Simulation summary

amorphous In-Ga-Zn oxide (In:Ga:Zn = 4:2:3), Zn atom (bonded to 5 O at 2.05 to 2.22 Å), defect-free, quenched sample 2 by HSE06 on r2SCAN geometries (remark: such values missed their lab check; a learned potential made the glass; the sign means little, as η is near 1) → ⁶⁷Zn quadrupolar coupling constant C_Q -9.7 MHz
a shorted capacitor of tetragonal (P4mm) BaTiO3 (001) between Fe(001) electrodes, 17 cation planes thick, ending in BaO, bcc Fe strained to fit the film, abrupt single-domain model by LDA on r2SCAN+rVV10 geometries (remark: the same calculation in HSE06 missed its lab check; sensitive to the k-mesh; carriers spilled into the film in r2SCAN+rVV10, so barriers and fields reflect a pinned band edge, not the interface) → Schottky barrier for electrons ΦBn (P away from the contact) -0.23 eV, Φn (P pointing toward the interface) -0.24 eV, hole Schottky barrier height with polarization pointing away from the interface 1.98 eV, p-type Schottky barrier with polarisation pointing towards the interface 2.00 eV
clean Mo(110), C atom (in C4H10Al; bonded to 2 H, C and Al, and to Mo of the surface) of reacted AlEt3 (split into C4H10Al (on Mo) and C2H5 (on Mo)), 0.89 nm⁻² coverage by RPBE ΔSCF on r2SCAN+rVV10 geometries (remark: its lab check passed, but had no case like this; other products may be lower) → C 1s core-level binding energy relative to EF (calibrated against one experimental peak) 283.68 eV
InGaZnO4 [P2/m, no. 10], Si-vacancy pair (SiGa–VO), Ga and Zn ordered in rows, charge +1, C1 but nearly Cs symmetry, local vibrational mode: the highest of 4, mainly a stretch of O-Si by PBEsol at r2SCAN's lattice (remark: its lab check passed, but had no case like this) → harmonic wavenumber 882 1/cm
aqueous [HfF7]³⁻, capped trigonal prismatic, singlet by B3LYP-D4/C-PCM with 12 explicit outer waters → av. Hf–F bond distance 2.093 Å, number of hydrogen bonds donated to outer-sphere water molecules 0.00, nHB accepted from outer-shell waters 12
Si0.5Ge0.5(100) with Si–OH and Ge–H on every dimer, alternating between the two sides of the row, etch step (*Ge)(*GeH)(*Si)Si(OH) + HCl(g) → (*Ge)(*GeH)(*Si)SiCl + H2O(g) (HCl replacing OH), central Si, starting bonds to O/Si/Ge/Ge = 1.66/2.36/2.40/2.47 Å, dissociation of the 1.66 Å bond, 1.22 nm² per cell by transition-state theory on r2SCAN+rVV10 (remark: this method missed its lab check on barriers; one random arrangement of the alloy) → decadic logarithm of the barrier-crossing frequency per vacant site in s⁻¹ from the gas at 1 Torr and 25 °C -5.4, decadic logarithm of the barrier-crossing frequency per vacant site in s⁻¹ from the gas at 1 Torr and 250 °C -2.2, decadic logarithm of the barrier-crossing frequency per vacant site in s⁻¹ from the gas at 1 Torr and 600 °C -0.5, log10 of the rate constant in s⁻¹ for reaction from the adsorbed state at 25 °C -2.9, log10 of the rate constant in s⁻¹ for reaction from the adsorbed state at 250 °C 3.6, log10 of the rate constant in s⁻¹ for reaction from the adsorbed state at 600 °C 6.9
aqueous-phase Si–N bond cleavage by H2O in the silicon nitride model cluster Si(NH2)2F-NH2, pure water, 3 explicit water molecules added, associative alternative to the lowest pathway identified by DLPNO-CCSD(T)/CBS//B3LYP-D4 plus ωB97M-V/SMD solvation (remark: this method missed its lab check; ωB97M-V's Si-N barriers are far below those from measured etch rates) → effective activation Gibbs energy at 25 °C (maximum rise above the lowest preceding minimum, reactants included) 79.2 kJ mol⁻¹
amorphous indium gallium zinc oxide with an atomic ratio of In:Ga:Zn = 1:1:2, Zn atom (bonded to 4 O; 2.59 Å from the defect) at an O vacancy holding two H (charge +2; as one H on metal and a hydroxyl; the missing O was bonded to 2 In and 2 Zn; nearest metals In at 2.0 Å, Zn at 2.5 Å, In at 2.8 Å, Zn at 3.1 Å and Zn at 3.5 Å) by r²SCAN (remark: such values missed their lab check; a learned potential made the glass) → ⁶⁷Zn quadrupolar coupling constant C_Q -19.0 MHz, asymmetry parameter of the nuclear quadrupole interaction 0.48
MoOCl4 on θ-TaN(0001), clean Ta-terminated slab, coverage 1.12 per nm², reacted: split into MoCl2 (on Ta), O (on Ta) and 2 × Cl (on Ta), 1 Mo-O and 2 Mo-Cl bonds opened by r2SCAN+rVV10 (remark: the surface is metastable, as it has a lower form) → net Bader charge on the adsorbate's original atoms -3.62 e, Φ(with adsorbate) − Φ(without adsorbate) -1.11 eV
interstitial H in a non-crystalline In-Ga-Zn mixed oxide (In:Ga:Zn = 1:4:1 by moles of metal), 174-atom model no. 7 by HISS + transition-state theory with r2SCAN prefactors (remark: a learned potential made the glass; the activation energy is too high, to judge by measurements) → activation energy for defect diffusion (charge +1, 100–400 °C) 1.40 eV, log10 of the diffusion pre-exponential factor D0 in cm²/s, charge state +1, 100 to 400 °C -1.9
clean m-HfO2(-111), N atom (bonded to N) of intact adsorbed N2O, 0.76 nm⁻² coverage by PBEsol ΔSCF on r2SCAN+rVV10 geometries (remark: its lab check passed, but had no case like this; less sure, as electrons probably drifted into a level that the hole pulls down) → N 1s BE (vs. E_vac of the adsorbate-free surface, one-point calibration to experiment) 407.33 eV
adsorbed Al atom on Al/Zr-terminated ZrAl(111) (CrB structure), lowest-energy termination, no surface reconstruction by RPBE (remark: the same calculation in r2SCAN missed its lab check on pure metals' adatoms; uses lower magnetic states in which it wasn't relaxed) → migration barrier along [10-1] 0.86 eV, Arrhenius activation energy for diffusion (formation + migration) in direction [10-1], stoichiometric material at 300 °C 1.41 eV, diffusion barrier Em perpendicular to [10-1] 1.06 eV, sum of formation and migration energies for diffusion across [10-1], stoichiometric composition at 300 °C 1.61 eV
amorphous indium gallium zinc oxide with an atomic ratio of In:Ga:Zn = 2:1:2, Zn atom (bonded to 4 O; 3.59 Å from the defect) at interstitial H (charge -1; as H on metal; nearest metals Zn at 1.7 Å, In at 1.8 Å, In at 2.4 Å, In at 3.1 Å and Zn at 3.6 Å) by r²SCAN (remark: not checked against measurements; a learned potential made the glass; usually not the lowest form at this charge; without the cell's charged background, about 0.2 eV higher per unit of positive charge; with the core hole its sign may differ) → initial-state Zn 1s core-level binding energy shift relative to the Zn average in the defect-free film -0.56 eV, change in the atom's initial-state Zn 1s binding energy on introducing the defect -0.10 eV
clean W(110), reaction [C6H13S]* + HfCl4 → Cl* + [C6H13S]HfCl3 at a full inhibitor layer of hexanethiol (bound by HexSH → C6H13S* + ½ H2; 6.1 per nm²), less one molecule per cell,, in-plane cell area 1.48 nm², pressure of the gas 10 Pa by transition-state theory on optB88-vdW//r2SCAN+rVV10 (remark: not checked against measurements; from a constrained structure, not a true saddle; the reference layer relaxed to a lower form; the top may be a constrained point on the way into the layer; with estimated vibrations) → lg(r_net / s⁻¹) per site, competing pathways excluded, T = 150 °C -22.5, lg(r_net / s⁻¹) per site, competing pathways excluded, T = 250 °C -18.1, lg(r_net / s⁻¹) per site, competing pathways excluded, T = 350 °C -15.2
gaseous AsF4, name: arsenic tetrafluoride by binary-encounter-Bethe (BEB) theory on Hartree-Fock orbitals with an ωB97M-V threshold (remark: not checked against measurements) → electron-impact ionisation rate coefficient for Maxwellian electrons at kT = 2 eV 1.7e-17 m³/s, electron-impact ionisation rate coefficient for Maxwellian electrons at kT = 3 eV 2.2e-16 m³/s, electron-impact ionisation rate coefficient for Maxwellian electrons at kT = 5 eV 2.5e-15 m³/s, electron-impact ionisation rate coefficient for Maxwellian electrons at kT = 10 eV 2.2e-14 m³/s
zinc blende GaAs [F-43m, no. 216], interstitial Ta (Ta_{i}) by DD-RSH-CAM (remark: a lower state may be missing; this method missed its lab check on levels) → luminescence band width at 300 K for capture of a hole by the defect with charge +1 0.25 eV
amorphous In-Zn oxide (In:Zn = 1:1), O atom (bonded to 2 In and 1 Zn at 1.93 to 2.13 Å), defect-free, quenched sample 1 by HSE06 on r2SCAN geometries (remark: such values missed their lab check; a learned potential made the glass) → C_Q (e²qQ/h) of ¹⁷O 4.27 MHz
clean (110) surface of tungsten in comparison with amorphous SiO2 bearing 4.1 OH per square nanometer, initial uptake of (cyclopentadienyl)tris(dimethylamido)hafnium after the inhibitor acetylacetone (enol) (100 Pa; a layer with a one-molecule gap in each cell wherever it stays), precursor pressure of 10 Pa by transition-state theory on rev-vdW-DF2//r2SCAN+rVV10 (no better than guessing on published processes) (remark: this method missed its lab check on sticking probabilities; first steps on ideal surfaces, not a film's selectivity; one patch of a glass that a learned potential made; the slab has a lower form; this approach missed its lab check on selectivity; uptake on W(110) may be too high) → log10 of the relative uptake rate on W(110) versus SiO2 at 250 °C -3.0, log10 of the relative uptake rate on W(110) versus SiO2 at 350 °C -4.2
3C-SiC, interstitial Ta (Ta_{i}), defects of charge +3 at 1×10²⁰ cm⁻³, 300 K, single-mode relaxation time approximation, no scattering by free electrons or holes by PBEsol (partly with r2SCAN force constants) + T-matrix and Boltzmann transport (remark: the same calculation in r2SCAN missed its lab check on dopants that give free carriers; the defect's scattering is probably a little low; may not be converged in the phonon mesh; from a small supercell, whose images affect the defect strongly; rough, as a distortion around the defect is nearly unstable) → phonon frequency at 50% cumulative lattice thermal conductivity 4.6 THz, phonon mean free path ℓ at which the normalised accumulated κ is 50% 61 nm
wurtzite GaN with Dy on 16.7% of the cation sites, stress-free, one quasi-random Ga40Dy8N48 cell by r2SCAN+rVV10 → volume per cation 24.52 Å3, c/a 1.600, mean u parameter 0.3816
gas-phase abstraction Rh(C2H4)2(acac) + H → Rh(CH3C(O)CHC(CH2)O)(C2H4)2 + H2, acac: acetylacetonate by ωB97M-V//ωB97X-D3(BJ) → Eckart-barrier tunneling enhancement factor at the highest saddle point at 100 °C 4.6, Eckart-barrier tunneling enhancement factor at the highest saddle point at 200 °C 2.5, Eckart-barrier tunneling enhancement factor at the highest saddle point at 300 °C 1.9, Eckart-barrier tunneling enhancement factor at the highest saddle point at 400 °C 1.6
180° DW on (010) in o-Hf0.929Y0.036Nb0.036O2 (Pca21), tetragonal distortion pattern reversed across the wall, polar layers aligned, Pbca-like at the wall, single random configuration of 168 sites by r2SCAN+rVV10 (remark: not checked against measurements) → EDW -48 mJ/m²
intact O2 molecule in the interstitial space of amorphous In–Ga–Zn oxide (In/Ga/Zn = 1/1/4), adjacent to a void, where the charge 0 state is a triplet O2 molecule with no metal bound to either O by HSE06 (relaxed in HSE06) (remark: a learned potential made the glass; not checked against measurements, and a related check on crystals missed; one site in one model) → Ec − ε(0/-2) 0.56 eV, Ec − ε(0/-1) 0.82 eV, Ec − ε(-1/-2) 0.30 eV
CH3N(CH2)CH3* → CH3N(CH)CH3* + H* on Al/Co-terminated CoAl(110) by rev-vdW-DF2 (remark: not checked against measurements) → ΔEr (each adsorbed species calculated separately) -0.31 eV
antiparallel-stacked HfS2 bilayer in the AbC AcB configuration, 8 GPa out-of-plane compression, bottom-to-top site notation, anions capitalized by rev-vdW-DF2 (remark: not checked against measurements) → valence band edge referenced to the upper vacuum level -6.429 eV, E_CBM w.r.t. the vacuum above the top surface -5.350 eV
Sc-doped rutile TiO2 with 2 Sc replacing Ti and 1 O vacancy per 12 formula units, minimum-energy configuration among those sampled, fully optimized, Pm symmetry, axes as in undistorted rutile, ordered a ≤ b by LDA (remark: the same calculation in r2SCAN+rVV10 missed its lab check; the rutile cell can't hold a distortion that may lower it; the cell is polar, so this may be a frozen ferroelectric's response; undoped rutile TiO2 comes out much too soft) → soft-mode frequency ωs in the a direction 67 1/cm, frequency of the soft mode polarized along b 67 1/cm, soft-mode frequency ωs in the c direction 67 1/cm, Δε_soft/ε_ion along a 0.18, proportion of the ionic dielectric response along b arising from the soft phonon 0.18, Δε_soft/ε_ion along c 0.10
gaseous PtO3, name: platinum trioxide by PBE0-D3(BJ)//ωB97X-D3(BJ) (remark: the singlet is spin-contaminated, so the true gap is probably about twice this) → singlet–triplet splitting ΔEST (singlet minus triplet, no ZPE) 0.38 eV
antiparallel bilayer of MoSi2N4 in AbBcBbA BaAcAaB stacking, stacking listed bottom to top, anions in uppercase by LDA (remark: not checked against measurements) → interlayer gap Δz between the interfacial atomic planes 2.854 Å, in-plane rigid-layer mode frequency 25.0 1/cm, interlayer breathing frequency ωLB in the rigid-layer model 31.6 1/cm
hydroxylated (-111) surface of monoclinic ZrO2, with 4.5 bridging OH groups per nm², reaction EtOH → OEt* + H* (by O-H scission; EtOH = ethanol), in-plane cell area 1.33 nm², pressure of the gas 10 Pa by transition-state theory on r2SCAN+rVV10 (remark: this method missed its lab check on sticking probabilities; a lower path may exist; includes a rearrangement of the surface; with estimated vibrations) → log10 of the pre-exponential factor for the reaction from the adsorbed state in s⁻¹ at 250 °C 13.9, log10 of the rate constant from the adsorbed state in s⁻¹ at 250 °C 8.4
gaseous ZrCp(NMe2)3, name: (cyclopentadienyl)tris(dimethylamido)zirconium by ωB97M-V//ωB97X-D3(BJ) (remark: not checked against measurements) → vertical ionization potential 7.15 eV, adiabatic IP 6.67 eV
hydrolysis of the Si–Ge bond in the SiGe cluster model SiH2(GeH3)-GeH3 by H2O in aqueous solution, direct reaction in pure water with no adduct, 3 more waters included explicitly, alternative to the lowest route found by ωB97M-V/C-PCM//B3LYP-D4 (remark: this method missed its lab check; rough, as a constrained structure stands in for a saddle; ωB97M-V's barriers for Ge and SiGe are far above those from measured etch rates) → effective activation Gibbs energy at 25 °C (maximum rise above the lowest preceding minimum, reactants included) 136.4 kJ mol⁻¹
loss of one H atom from adsorbed CH3CHC to the surface, forming CH2CHC* and H*, on Si-terminated TaSi2(10-12) by harmonic transition-state theory on optB88-vdW//rev-vdW-DF2 (remark: the same calculation in rev-vdW-DF2 missed its lab check on barriers; the surface itself rearranges) → log₁₀(k_−1/s⁻¹), reverse step, per site with θ = 1 for each reacting adsorbate, T = 300 °C 5.2